Simulation summary

| Formula | Case | Theory | Remark | Result |
|---|---|---|---|---|
| [Ag(C2H3N3)(H2O)2]+ in water | distorted T-shaped, singlet, ligand bound by 1 ring N, protonated at ring N; ligand, in any protonation state: 1,2,4-triazole | B3LYP-D4/C-PCM with no outer waters | - | maximum harmonic frequency ω_max 3842 cm⁻¹ |
| adsorbate-free (111) surface of CoSi2 with Si/Co/Si as its top three atomic layers | F atom (bonded to Si of the surface) of reacted SiF4 (split into F3Si (on Co) and F (on Si)), surface coverage 0.91 nm⁻² | r2SCAN ΔSCF on r2SCAN+rVV10 geometries | its lab check passed, but had no case like this; other products may be lower | F 1s core-electron binding energy (CEBE) from E_F on a scale anchored to one measured line 684.40 eV |